Simulation summary

ordered Ge$_{0.5}$Si$_2$Sn$_{0.5}$C$_2$ (#8), neutral C monovacancy (V$_{C}$) (site 2 of 4), cell size N$_{atoms}$ = 30 / GFN1-xTB (tight binding) / DOS within ~0.4 eV of E$_F$ 0.177 states/eV per atom
alpha-Si$_3$N$_4$, O substituting for N (O$_{N}$) (site 4 of 4), site fraction 1/16 / PBEsol (remark: doubtful) / net spin magnetization integrated over the cell 0.154 μB / highest spin magnetic moment among all atomic sites 0.004 μB
zinc-blende AlP, neutral H interstitial (H$_{i}$), P-rich limit, 54-atom supercell / LDA (remark: doubtful: it includes the strain energy of another functional's geometry) / E$_{form}$ 1.53 eV
α-Na$_2$MgPb, neutral Na monovacancy (V$_{Na}$), cell size N$_{atoms}$ = 32 / r²SCAN / average outward relaxation of the first-neighbor shell around the defect -0.160 Å / largest atomic shift in the host crystal 0.545 Å
AlCu, (11-20) film, about 10 Å thick, with Sn for the outermost Al / LDA+SOC / vacuum work function 4.53 eV
In$_3$AsSb$_2$ (#8), neutral antisite As on the Sb sublattice (As$_{Sb}$), 30-atom supercell at +2.25% (001) epitaxial strain / PBEsol (remark: doubtful: the k-points may have missed a band edge, or a crossing of bands) / theoretical energy separation between the highest filled and lowest empty states 0.051 eV
Heusler Co2MnSi (Fm-3m), (110) surface, 3.9 Å film / SevenNet-0 (machine-learned potential) / specific surface energy 1.85 J/m^2
(110)-oriented B2 HfRu surface, t$_{film}$ = 9.1 Å / PBE / vacuum work function 4.36 eV
InSbTe$_3$ (#160) / SevenNet-0 (machine-learned potential) (remark: doubtful: it includes the strain energy of another functional's geometry) / enthalpy of formation -0.22 eV/atom
alpha-Ga2O3 (R-3c) / HSE06@PBE / theoretical band gap 4.42 eV; vs experiment: band gap 5.1 eV (α, corundum)
Hf2S2TeSe (P3m1), neutral S vacancy (site 4 of 4), 36-atom cell, from the pure elements / PBE+D3(BJ) / E$_{form}$ 4.28 eV
O3-NaCoO2 (R-3m), (11-20) surface, 7.2 Å film / r2SCAN+rVV10 / VBM depth below vacuum 3.67 eV
AlPO$_4$ (#82), neutral antisite Al on the P sublattice (Al$_{P}$), 48-atom supercell at -1.5% (001) epitaxial strain / HSE06 / theoretical largest energy gap near the Fermi level 5.146 eV / theoretical energy separation between the highest filled and lowest empty states 2.019 eV / net spin magnetization integrated over the cell 2 μB / highest spin magnetic moment among all atomic sites 0.403 μB; vs experiment: undoped AlPO4 (phase not stated): optical gap 8.1 eV
GeSi2C2Sn (Cm), (010) surface, 5.2 Å film / PET-OMat-S (machine-learned potential) / specific surface energy 1.27 J/m^2
CaMg2Sb2 (P-3m1), (0001) surface, 22.4 Å film / HSE06@PBE / theoretical band gap 1.75 eV
TaW$_5$Mo$_2$ (#6) / PBE / DOS within ~0.4 eV of E$_F$ 0.460 states/eV per atom